Calculated properties

compound & system & functional & remark & shortest distance from the molecule's O to the surface's Mo [Å] & net QTAIM (Bader) charge of the adsorbed species [e] \\
\hline
bare Mo(110) & Mo(CO)6 adsorbed on a full inhibitor layer of iodoethane (bound by EtI → C2H5* + I*; 2.6 per nm²), 1.54 nm² cell & r²SCAN+rVV10 & it binds more strongly between the inhibitors; the inhibitors move aside, over an unknown barrier & 2.21 & -0.25 \\